Simulation summary

[HSE06] Ag2TiV2Se6 (C2/m, No. 12): calculated lowest direct bandgap = 0.16 eV